Calculated properties

## orthorhombic ordered Mo$_{0.5}$W$_{0.5}$C (#25), 1/1 superlattice
DFT-PBEsol results
mean Mo–neighbor distance (6 nearest neighbors): 2.189 angstrom